{"compound": "(101)-oriented alpha-cristobalite SiO2 with 4.9 Q3 Si-OH surface sites per nm²", "system": "band of the antisymmetric N-C stretch of CH3 bonded to N (mixed with the rock of CH3 bonded to N; the higher in wavenumber of 2 such; 2 modes per cell) at the reacting site after the step O-Mo(NMe2)3* → O-MoH(NMe2)2* + MeN=CH2 (earlier: Mo(NMe2)4 binds at O-H and loses NMe2 as HNMe2), 1.6 nm² cell", "method": "rev-vdW-DF2", "remark": "such values missed their lab check in r2SCAN+rVV10; the product may have lower forms", "intensity-weighted average harmonic wavenumber [cm^-1]": 1149}
{"compound": "Ru(0001) with 0.25 ML of O in hcp hollows, (2×2)", "system": "band of the umbrella of CH3 bonded to C (mixed with the scissor of CH2 bonded to C and two Ru; 2 modes per cell) at the reacting site after the step ZnEt2 → ZnEt* + Et*, 1.0 nm² cell", "method": "rev-vdW-DF2", "remark": "such values missed their lab check in r2SCAN+rVV10; the product may have lower forms", "intensity-weighted average harmonic wavenumber [cm^-1]": 1361}
{"compound": "aminated m-HfO2(001) (bridging NH2: 3.8 nm⁻², bridging OH: 3.8 nm⁻²)", "system": "band of the wag of NH2 bonded to two Hf (2 modes per cell) at the reacting site after the step N-H* + HfCl4 → N-HfCl3* + HCl, 1.1 nm² cell", "method": "r²SCAN+rVV10", "remark": "such values missed their lab check in r2SCAN+rVV10; the product may have lower forms", "intensity-weighted average harmonic wavenumber [cm^-1]": 798, "harmonic frequency of the deuterated isotopologue (D replacing H) [cm^-1]": 610}
{"compound": "otherwise H-terminated Si(110)", "system": "band of the symmetric Si-H stretch of SiH3 bonded to Ge (one mode per cell) at the reacting site after the step Si2H6(g) → SiH3* + SiH3* (at two bonded surface atoms (bare Si and bare Ge)), 1.3 nm² cell", "method": "DFT (PBEsol)", "remark": "the product may have lower forms", "harmonic wavenumber [cm^-1]": 2124}